Formula	Case	Theory	Remark	Thermochemical onset at 0 K [eV]
gas-phase dissociative ionization e⁻ + AsH2(vinyl) → AsH2⁺ + C2H3 + 2 e⁻	-	CCSD(T)//ωB97X-D3(BJ)	not checked against measurements	12.35
the gas-phase dissociative ionization e⁻ + Mo(CO)(N2) → Mo(N2)⁺ + CO + 2 e⁻	-	r²SCAN-D4//ωB97X-D3(BJ)	not checked against measurements; a ground state's spin is unsure	8.25
gas-phase dissociative electron attachment e⁻ + HfCp(NH2)3 → HfCp(NH2)2 + NH2⁻	-	B2GP-PLYP-D3(BJ)//ωB97X-D3(BJ)	not checked against measurements	3.75
dissociation of an isolated Si2H6 molecule into Si2H5 and H⁻ upon capture of a free electron	-	ωB97M-V//ωB97X-D3(BJ)	not checked against measurements	3.03
the gas-phase dissociative electron attachment e⁻ + HfF4(AsH3) → HfF3(AsH3)⁻ (as loosely held pieces) + F	-	r²SCAN-D4//ωB97X-D3(BJ)	not checked against measurements	6.03
gas-phase dissociative electron attachment e⁻ + GaH3(NHMe2) → GaH2(NHMe2)⁻ (as loosely held pieces) + H	-	CCSD(T)//ωB97X-D3(BJ)	not checked against measurements	3.01
gas-phase ion-pair formation e⁻ + CH2FCN → CH2FC⁻ (as loosely held pieces) + N⁺ + e⁻	parent molecule: fluoroacetonitrile	r²SCAN-D4//ωB97X-D3(BJ)	not checked against measurements	19.07
gas-phase dissociative electron attachment e⁻ + TaEtCl2 → TaEtCl + Cl⁻	-	PBE0-D3(BJ)//ωB97X-D3(BJ)	not checked against measurements; a ground state's spin is unsure	1.32